DFT results

Calculations on heavily doped InGaZnO4 (R3m) in which 3.1×10²¹ titanium atoms per cm³ replace 25% of the gallium atoms (crystal with Ga and Zn in separate layers, periodic array of neutral dopants, at the undoped r2SCAN lattice, no spin-orbit coupling) with LAK on r2SCAN geometries (remark: not checked against measurements; dopant states pin the Fermi level, so the carrier count is an estimate) yield a mean energy of the lowest majority-spin Ti d level in the conduction band (above the valence band edge) of 3.66 eV, a bottom of the lowest majority-spin Ti d level in the conduction band (above the valence band edge) of 3.53 eV, a top of the lowest majority-spin Ti d level in the conduction band (above the valence band edge) of 3.68 eV, an electron occupancy of the lowest spin-up (majority) Ti d level in the conduction band of 47 % and a share on Ti of the lowest majority-spin Ti d level in the conduction band of 79 %.

Calculations on heavily doped InGaZnO4 (R3m) in which 1.4×10²¹ titanium atoms per cm³ replace 11.1% of the zinc atoms (crystal with Ga and Zn in separate layers, periodic array of neutral dopants, at the undoped r2SCAN lattice, no spin-orbit coupling) with DFT (r2SCAN) (remark: not checked against measurements; dopant states pin the Fermi level, so the carrier count is an estimate) yield a mean energy of the lowest majority-spin Ti d level in the conduction band (above the valence band edge) of 3.31 eV, a bottom of the lowest majority-spin Ti d level in the conduction band (above the valence band edge) of 3.29 eV, a top of the lowest majority-spin Ti d level in the conduction band (above the valence band edge) of 3.33 eV, an electron occupancy of the lowest spin-up (majority) Ti d level in the conduction band of 80 % and a share on Ti of the lowest majority-spin Ti d level in the conduction band of 84 %.

Calculations on Ti-doped β-Ga2O3 (C2/m, 2.5% of Ga sites substituted, 9.5×10²⁰ cm⁻³) (periodic array of neutral dopants, site beside 6 O, at the undoped r2SCAN lattice, no spin-orbit coupling) with LAK on r2SCAN geometries (remark: not checked against measurements; dopant states pin the Fermi level, so the carrier count is an estimate) yield a mean energy of the lowest majority-spin Ti d level in the conduction band (above the valence band edge) of 3.41 eV, a bottom of the lowest majority-spin Ti d level in the conduction band (above the valence band edge) of 3.40 eV, a top of the lowest majority-spin Ti d level in the conduction band (above the valence band edge) of 3.41 eV, an electron occupancy of the lowest spin-up (majority) Ti d level in the conduction band of 93 % and a share on Ti of the lowest majority-spin Ti d level in the conduction band of 89 %.